Formula & Symmetry & Functional & Remark & Formation energy [eV per atom] \\
\hline
cubic GaCoFe$_{2}$ & Fm$\bar{3}$m & DFT-PBE & doubtful: it includes the strain energy of another functional's geometry & -0.01 \\
tetragonal LiSbZr$_{2}$O$_{6}$ & P4/mmm & MACE-MPA-0 (machine-learned potential) & - & -2.42 \\
tetragonal SnPbAl$_{2}$O$_{6}$ & P4/mmm & SevenNet-l3i5 (machine-learned potential) & - & -0.66 \\
trigonal MoTaSeSTe$_{2}$ & P3m1 & PET-OMat-S (machine-learned potential) & doubtful: it includes the strain energy of another functional's geometry & -0.52 \\
tetragonal SnRuBa$_{2}$O$_{6}$ & P4/mmm & MACE-MPA-0 (machine-learned potential) & - & -2.06 \\
hexagonal Pb$_{6}$S$_{5}$Se & P$\bar{6}$m2 & DFT-PBE & doubtful: it includes the strain energy of another functional's geometry & -0.52 \\
tetragonal Ta$_{2}$SrLi$_{2}$S$_{7}$ & I4/mmm & DFT-PBE & doubtful: it includes the strain energy of another functional's geometry & -1.11 \\
cubic TaPb$_{2}$RuO$_{6}$ & Fm$\bar{3}$m & DFT (r2SCAN) & doubtful: it includes the strain energy of another functional's geometry & -1.87 \\
PbSi2N4 & Cc & DFT-PBE & - & -0.07 \\
HgGeSeTe & P4/mmm & PET-OMat-S (machine-learned potential) & - & -0.04 \\
AlInO3 & R3c & SevenNet-l3i5 (machine-learned potential) & - & -2.23 \\
BaCaTi2O6 & Pmm2 & DFT-PBEsol & - & -3.21 \\
trigonal ordered MoS$_{0.75}$Se$_{0.5}$Te$_{0.75}$ & P3m1 & PET-OMat-S (machine-learned potential) & doubtful: it includes the strain energy of another functional's geometry & -0.54 \\
orthorhombic CrTi$_{2}$Hf$_{2}$N$_{5}$ & Imm2 & MACE-MPA-0 (machine-learned potential) & - & -1.51 \\
orthorhombic AgCoSi$_{2}$ & Pmn2$_{1}$ & DFT (r2SCAN) & doubtful: it includes the strain energy of another functional's geometry & 0.16 \\
rhombohedral GaScO$_{3}$ & R3c & DFT-PBEsol & - & -2.76 \\